Within r2SCAN, Ru (Fm-3m) (constant hydrostatic P = 8 GPa, tension ∥ [111], other σ_ij relaxed, σ and ε referenced to the state under P alone) (remark: past the first instability in r2SCAN) is found to have an interatomic distance for the most elongated Ru–Ru neighbor pair under 5% tensile strain of 2.738 Å, an interatomic distance for the most elongated Ru–Ru neighbor pair under 7.5% tensile strain of 2.780 Å, an interatomic distance for the most elongated Ru–Ru neighbor pair under 10% tensile strain of 2.823 Å, an interatomic distance for the most elongated Ru–Ru neighbor pair under 12.5% tensile strain of 2.867 Å, an interatomic distance for the most elongated Ru–Ru neighbor pair under 15% tensile strain of 2.911 Å and an interatomic distance for the most elongated Ru–Ru neighbor pair under 17.5% tensile strain of 2.955 Å.